Computed values

formula & symmetry & theory & remark & mixing enthalpy with respect to Amm2 SrCaMg4Pt2 and Amm2 SrYMg4Pt2 [meV atom⁻¹] \\
\hline
Sr2CaYMg8Pt4 & No. 8 & optPBE-vdW & doubtful: it includes the strain energy of another functional's geometry & 0.903 \\